Simulation summary

formula	space group	method	orbital-resolved DOS at E<sub>F</sub> for V 3d (eV⁻¹ per V atom)	orbital-resolved DOS at E<sub>F</sub> for W 5d (eV⁻¹ per W atom)	orbital-resolved DOS at E<sub>F</sub> for Ru 4d (eV⁻¹ per Ru atom)
intermetallic VWRu	P4/nmm	DFT-r2SCAN	0.52	0.24	0.78